Calculated properties

According to DFT-PBEsol, Na2RbAsF6 (Fm-3m, No. 225) has an E_form of -2.27 eV atom⁻¹.
At the r2SCAN+rVV10 level, Zn2Ti2SnO8 (C2/m) shows an E_form of -2.46 eV atom⁻¹.
At the DFT-r2SCAN level, Ag12Sn2BiPb (I4/mmm, No. 139) shows an E_form of 0.07 eV atom⁻¹.
According to DFT-PBEsol, SrAg2GeS2Se2 (P1, No. 1) (P1 order with 50% unlike pairs) has an E_form of -0.70 eV atom⁻¹.
At the vdW-DF3-opt1 level, MgZrN2 (P3m1, No. 156) shows an E_form of -1.53 eV atom⁻¹.
At the DFT-HSE06 level, CoMn (P4/mmm, No. 123) (remark: doubtful) shows an E_form of -0.09 eV atom⁻¹.
According to DFT (LDA), Ga5Al3Se5S3 (P3m1, No. 156) (remark: doubtful: it includes the strain energy of another functional's geometry) has an E_form of -0.67 eV atom⁻¹.
At the r2SCAN+rVV10 level, Pt3Ag5 (P4/mmm) (remark: doubtful: it includes the strain energy of another functional's geometry) shows an E_form of 0.00 eV atom⁻¹.
According to DFT (LDA), Ni7Ge2Si2 (P3m1, No. 156) (remark: doubtful: it includes the strain energy of another functional's geometry) has an E_form of -0.41 eV atom⁻¹.
According to DFT-PBEsol, La3Al2In4 (C2/m, No. 12) has an E_form of -0.51 eV atom⁻¹.
According to PET-OMat-S+D3(BJ) (machine-learned potential), CdN3 (P21/c) has an E_form of 0.30 eV atom⁻¹.
At the DFT-PBEsol level, Fe2Co4Pd (R3m, No. 160) shows an E_form of 0.11 eV atom⁻¹.